Computed values

r2SCAN+rVV10 gives F-43m ZnTe(100) on I4/mmm Sr3Ti2O7(001) a W_sep of 0.757 J/m^2, a smallest cross-interface atomic separation of 1.92 angstrom and an interface dipole potential step ΔV of 2.62 eV.

r2SCAN+rVV10 predicts that Mo(110) deposited on Si-terminated Ti3SiC2(0001) has a W_sep of 4.85 J/m^2, an adhesion work (no more than twice the surface energy of the metal) of 4.85 J/m^2, a Young–Dupré contact angle of 64.0 degrees and a vertical distance across the interface of 2.01 angstrom.

r2SCAN+rVV10 with HSE06 band edges predicts that ML antimonene on an Ag(111) electrode (remark: this method failed a lab check: a barrier's change between two contacts, against spectra) has a Schottky barrier Φ_n of 0.571 eV and a Schottky barrier Φ_p of 0.898 eV.

r2SCAN meta-GGA predicts that the (101) surface of Fe8Co2Ga in C2/m has a surface energy γ of 2.4 J/m^2.

r2SCAN with HSE06 band edges gives Yb on Ge(111) a Schottky barrier Φ_n of 0.343 eV and a Schottky barrier Φ_p of 0.309 eV.

r2SCAN+rVV10 gives Sb(0001) deposited on V-terminated V2AlC(0001) a W_sep of 2.02 J/m^2, an adhesion work (no more than twice the surface energy of the metal) of 0.601 J/m^2, a Young–Dupré contact angle of 0 degrees and a vertical distance across the interface of 2.30 angstrom.

r2SCAN+rVV10 predicts that the P-3m1 La2O2Se(01-11)/Pm-3m PbTiO3(100) interface has a W_sep of 1.41 J/m^2, a smallest cross-interface atomic separation of 1.97 angstrom and an interface dipole potential step ΔV of -0.569 eV.

r2SCAN+rVV10 gives the Fd-3m MgCu2(110)/Pm-3m PrHg(110) interface a W_sep of 2.35 J/m^2, a smallest cross-interface atomic separation of 2.56 angstrom and a ΔΦ (film relative to the substrate) of 0.731 eV.

r2SCAN+rVV10 predicts that the Fm-3m TiC(100)/F-43m AgI(100) interface has a smallest cross-interface atomic separation of 2.20 angstrom and an interface dipole potential step ΔV of -0.905 eV.

r2SCAN+rVV10 gives the Fm-3m ZrN(100)/Fm-3m Al(100) interface a W_sep of 1.76 J/m^2, a smallest cross-interface atomic separation of 2.21 angstrom and a ΔΦ (film relative to the substrate) of -2.20 eV.

r2SCAN+rVV10 with HSE06 band edges predicts that P63/mmc Ho(10-10) on Pa-3 PtP2(100) (remark: this method failed a lab check: a barrier's change between two metals on one substrate; 4f levels left out) has a Schottky barrier Φ_n of 0.961 eV and a Schottky barrier Φ_p of 0.796 eV.

r2SCAN+rVV10 predicts that the Im-3m Na(110)/Pna2_1 BiInO3(010) interface has a smallest cross-interface atomic separation of 2.25 angstrom and an interface dipole potential step ΔV of -1.07 eV.

r2SCAN+rVV10 gives the Fm-3m RbBr(110)/P3_221 SiO2(10-10) interface, lattice match 3 a smallest cross-interface atomic separation of 2.27 angstrom and an interface dipole potential step ΔV of -2.47 eV.

r2SCAN+rVV10 predicts that cadmium polonide (CdPo) in F-43m, cubic has a −ΔE for reaction with Mg(s) of 0.86 eV per Mg atom and a relative mass increase Δm/m_0 for the first Mg uptake step of 7.6 %.

r2SCAN+rVV10 gives the Fm-3m RbI(110)/I-42d CuInSe2(101) interface a W_sep of 0.437 J/m^2, a smallest cross-interface atomic separation of 2.91 angstrom and an interface dipole potential step ΔV of -1.55 eV.

r2SCAN+rVV10 with HSE06 band edges gives Pmn21 Ag3PS4(010) on I-42d CuGaSe2(101) a ΔE_v (film relative to the substrate) of -0.517 eV and a ΔE_c (film relative to the substrate) of 0.415 eV.